First-principles data

- K2AuCuS2 (C2/m): r²SCAN lowest q = 0 optical phonon frequency ν_opt (minus sign if imaginary) 40.29 cm⁻¹, one-third of the trace of the high-frequency dielectric tensor 4.536, long-wavelength refractive index n∞ averaged over polarisation directions 2.130
- BaLaAgS3 (Cmcm), +3% [001] uniaxial strain, lateral dimensions fixed: MACE-MPA-0 (machine-learned potential) lowest q = 0 optical phonon frequency ν_opt (minus sign if imaginary) 39.19 cm⁻¹
- ordered Mg0.25Hg0.75S0.5Te0.5 (Amm2): PET-OMAD-S (machine-learned potential) lowest q = 0 optical phonon frequency ν_opt (minus sign if imaginary) 11.71 cm⁻¹
- Zr2Co2Ag (Immm), -0.75% biaxial strain parallel to (001): PET-OMat-S (machine-learned potential) lowest q = 0 optical phonon frequency ν_opt (minus sign if imaginary) 106.6 cm⁻¹
- Ir2SnPb3 (Pn-3m), shear strain of +4.5% between the [001] and [110] directions: PET-OMAD-S+D3(BJ) (machine-learned potential) lowest q = 0 optical phonon frequency ν_opt (minus sign if imaginary) 43.54 cm⁻¹
- pyrite-type palladium diselenide, P = 16 GPa: r²SCAN lowest q = 0 optical phonon frequency ν_opt (minus sign if imaginary) 58.35 cm⁻¹
- titanium cobalt antimonide (TiCoSb) (P4/nmm): HSE06 lowest q = 0 optical phonon frequency ν_opt (minus sign if imaginary) 90.90 cm⁻¹
- silica (SiO2) (C2221): r²SCAN lowest q = 0 optical phonon frequency ν_opt (minus sign if imaginary) 51.24 cm⁻¹, one-third of the trace of the high-frequency dielectric tensor 2.151, long-wavelength refractive index n∞ averaged over polarisation directions 1.467 [measured: SiO2 (amorphous): electronic permittivity 2.15 (high-frequency dielectric constant); SiO2 (tridymite): refractive index 1.47 (average)]